Simulation summary

r2SCAN molecular dynamics gives one impact of a neutral 6.8 eV Xe atom on bare Pt(111) (incident at 45° from the normal, on a line that passes 1.37 Å from Pt at the top and 0.74 Å from Pt at the top, slab at 0 K, depths below the host's highest atom, negative above it) (remark: one trajectory, not a mean) a nearest-neighbor distance dNN of the projectile at 113.1 fs of 2.16 Å, a nearest-neighbor distance dNN of the projectile at 136.5 fs of 2.45 Å, a nearest-neighbor distance dNN of the projectile at 191 fs of 2.97 Å, a nearest-neighbor distance dNN of the projectile at 243.1 fs of 3.39 Å, a nearest-neighbor distance dNN of the projectile at 295.3 fs of 4.13 Å and a nearest-neighbor distance dNN of the projectile at 347.7 fs of 4.57 Å.
r2SCAN molecular dynamics predicts that one impact of a neutral 25 eV He atom on clean W(100) surface (incidence along the surface normal, impact parameter 0.81 Å with respect to first-layer W and 1.67 Å with respect to W at 1.5 Å depth, surface temperature 0 K, depth counted downward from the top host atom) (remark: one trajectory, not a mean) has a nearest-neighbor distance dNN of the projectile at 12.5 fs of 1.82 Å, a nearest-neighbor distance dNN of the projectile at 14.6 fs of 1.56 Å, a nearest-neighbor distance dNN of the projectile at 22.4 fs of 1.25 Å, a nearest-neighbor distance dNN of the projectile at 27.5 fs of 1.06 Å, a nearest-neighbor distance dNN of the projectile at 30.2 fs of 1.25 Å and a nearest-neighbor distance dNN of the projectile at 41.2 fs of 2.03 Å.
r2SCAN molecular dynamics gives one impact of a neutral 5 eV Ar atom on graphite cut parallel to the (0001) plane (incident angle 60° (0° = normal), undeflected path 1.74 Å from one C and 1.03 Å from a second, both in the top layer, sample at 0 K, depths referenced to the topmost host atom, negative outward) (remark: one trajectory, not a mean) a nearest-neighbor distance dNN of the projectile at 1.3 fs of 3.50 Å, a nearest-neighbor distance dNN of the projectile at 15.6 fs of 3.26 Å, a nearest-neighbor distance dNN of the projectile at 28.6 fs of 3.04 Å, a nearest-neighbor distance dNN of the projectile at 41.6 fs of 2.66 Å, a nearest-neighbor distance dNN of the projectile at 57.2 fs of 2.45 Å and a nearest-neighbor distance dNN of the projectile at 72.8 fs of 2.59 Å.
r2SCAN molecular dynamics gives one impact of a neutral 5 eV O atom on clean monoclinic HfO2(-111) surface (incident at 90° to the surface plane, undeflected path 0.80 Å from O and 1.59 Å from Hf, respectively 1.2 and 1.2 Å beneath the highest host atom, depth positive below that atom, target temperature 0 K) (remark: one trajectory, not a mean) a nearest-neighbor distance dNN of the projectile at 1.2 fs of 3.44 Å, a nearest-neighbor distance dNN of the projectile at 9.2 fs of 3.00 Å, a nearest-neighbor distance dNN of the projectile at 17.1 fs of 2.60 Å, a nearest-neighbor distance dNN of the projectile at 24.8 fs of 2.02 Å, a nearest-neighbor distance dNN of the projectile at 32.8 fs of 1.53 Å and a nearest-neighbor distance dNN of the projectile at 40.7 fs of 1.22 Å.